GLLB-SC run on ZnTe [P6_3mc], external pressure of 1 GPa finished: calculated smallest direct gap = 1.995 eV; vs measured: ZnTe (cubic, F-43m) at ambient pressure: band gap 2.26 eV (300 K)